Computed values

DFT (r2SCAN) run on NbMoTi2O8 in C222, biaxially strained by -3% in the (001) plane finished: longest Nb bond length in the first coordination shell = 2.017 Å, out-of-plane strain ε_⊥ for the (001) orientation = 3.567 %
hybrid DFT (HSE06) run on La3NbO7 in Cmcm, +1.6% uniaxial deformation along [010] finished: longest Nb bond length in the first coordination shell = 1.992 Å, avg. transverse strain ε_T = -0.320 %
DFT (r2SCAN) run on NbRh5 in Cmmm finished: longest Nb bond length in the first coordination shell = 2.736 Å
DFT (r2SCAN) run on NbTa3C2 in C2/m, biaxially strained by -1.5% in the (001) plane finished: longest Nb bond length in the first coordination shell = 2.202 Å, out-of-plane strain ε_⊥ for the (001) orientation = 1.110 %
DFT (r2SCAN) run on Al2TaNbO8 in Cm, biaxially strained by -2% in the (100) plane finished: longest Nb bond length in the first coordination shell = 2.264 Å, out-of-plane strain ε_⊥ for the (100) orientation = 1.875 %
DFT (r2SCAN) run on Ti6NbAl5 in P2/m, under an applied pressure of 4 GPa finished: longest Nb bond length in the first coordination shell = 2.949 Å, volume change = -2.983 %
DFT (r2SCAN) run on NbRuCoPt in Pmmm, -1.5% biaxial strain in the (001) plane finished: longest Nb bond length in the first coordination shell = 2.731 Å, out-of-plane strain ε_⊥ for the (001) orientation = 1.223 %
DFT (r2SCAN) run on Nb5B6 in Cmmm, biaxially strained by +1% in the (001) plane finished: longest Nb bond length in the first coordination shell = 2.608 Å, out-of-plane strain ε_⊥ for the (001) orientation = -0.639 %
HSE06+D3 run on niobium trisulfide-I finished: longest Nb bond length in the first coordination shell = 2.648 Å
DFT (r2SCAN) run on HfNb2P in Cmcm, +3% biaxial strain in the (001) plane finished: longest Nb bond length in the first coordination shell = 3.197 Å, out-of-plane strain ε_⊥ for the (001) orientation = -2.127 %
DFT (r2SCAN) run on foordite (tin niobate), biaxially strained by +4.5% in the (001) plane finished: longest Nb bond length in the first coordination shell = 2.257 Å, out-of-plane strain ε_⊥ for the (001) orientation = -3.010 %
DFT (r2SCAN) run on TaNbPd4 in Cmmm, biaxially strained by +1% in the (001) plane finished: longest Nb bond length in the first coordination shell = 2.872 Å, out-of-plane strain ε_⊥ for the (001) orientation = -0.704 %
DFT (r2SCAN) run on Rb2NbBr2I4 in C2/m, +0.5% uniaxial deformation along [100] finished: longest Nb bond length in the first coordination shell = 2.830 Å
DFT (r2SCAN) run on Nb3W6Ta2Mo in Immm, at 1.5 GPa finished: longest Nb bond length in the first coordination shell = 3.233 Å, volume change = -0.568 %
DFT (r2SCAN) run on Nb2NiPt in P2/m, biaxially strained by +0.75% in the (001) plane finished: longest Nb bond length in the first coordination shell = 2.997 Å, out-of-plane strain ε_⊥ for the (001) orientation = -0.641 %
DFT-PBEsol run on Ti2NbTe4 in C2/m, biaxially strained by +2.25% in the (001) plane finished: longest Nb bond length in the first coordination shell = 3.206 Å, out-of-plane strain ε_⊥ for the (001) orientation = -1.185 %
DFT (r2SCAN) run on HfNb2MoC4 in C2/m, +1.5% uniaxial deformation along [001] finished: longest Nb bond length in the first coordination shell = 2.317 Å, avg. transverse strain ε_T = -0.378 %
DFT (r2SCAN) run on monoclinic FeNbO4 in P2/c, -1% biaxial strain in the (001) plane finished: longest Nb bond length in the first coordination shell = 2.149 Å, out-of-plane strain ε_⊥ for the (001) orientation = 0.881 %
DFT (r2SCAN) run on Ta3NbO6 in P-1, -1.2% uniaxial deformation along [100] finished: longest Nb bond length in the first coordination shell = 2.312 Å, avg. transverse strain ε_T = 0.300 %
DFT (r2SCAN) run on Nb3B4 in Immm, biaxially strained by +1.6% in the (010) plane finished: longest Nb bond length in the first coordination shell = 2.626 Å, out-of-plane strain ε_⊥ for the (010) orientation = -1.010 %
DFT (r2SCAN) run on Ti2NbAl9 in C2/m, biaxially strained by +2% in the (001) plane finished: longest Nb bond length in the first coordination shell = 2.927 Å, out-of-plane strain ε_⊥ for the (001) orientation = -1.081 %
DFT (r2SCAN) run on NbNiGe in Pnma finished: longest Nb bond length in the first coordination shell = 3.471 Å
DFT-PBEsol run on Ta2NbSbO10 in Pm, biaxially strained by +1.5% in the (010) plane finished: longest Nb bond length in the first coordination shell = 2.077 Å, out-of-plane strain ε_⊥ for the (010) orientation = 0.393 %
r²SCAN+D3(BJ) run on niobium pentaiodide in P-1, under an applied pressure of 2 GPa finished: longest Nb bond length in the first coordination shell = 2.913 Å, volume change = -10.24 %